First-principles data

Within DFT (r2SCAN), NbCaO3 (space group Pnma) is found to have a root-mean-square Fermi velocity of 4.89 10⁵ m/s, a plasma frequency along a of 4.23 eV, a plasma frequency along b of 4.03 eV and a plasma frequency along c of 3.88 eV.

Within DFT (r2SCAN), VHf3 (space group Cmcm) is found to have a root-mean-square Fermi velocity of 2.56 10⁵ m/s, a plasma frequency along a of 2.40 eV, a plasma frequency along b of 1.62 eV and a plasma frequency along c of 2.22 eV.